Calculated properties

Hg3Te2Cl2 (space group I213), Hg–Te exchange defect, charge: 0 by r2SCAN+rVV10 => energy to exchange two nearby atoms 2.52 eV
baddeleyite-type HfO2, fluorine incorporated on the oxygen sublattice complexed with sulfur incorporated on the oxygen sublattice by hybrid DFT (HSE06) (remark: a level of F_O–S_O may be missing) => metastable transition level above valence band (+1/0) 5.39 eV, metastable transition level below conduction band (+1/0) 0.30 eV, metastable transition level above valence band (0/-1) 5.28 eV, metastable transition level below conduction band (0/-1) 0.41 eV
rutile SnO2, migration of the Ti_Sn–V_Sn pair, charge state -4 by RPA+ on HSE06's orbitals (remark: r2SCAN's value in the smaller cell, where this and the later corrections are taken, differs from the larger cell's by 0.29 eV; this method missed its lab check) => migration barrier (along [0 0 1]) 3.31 eV
C20H4F10O6 (space group P21/c) by r2SCAN+rVV10 => volume 11.7 Å³/atom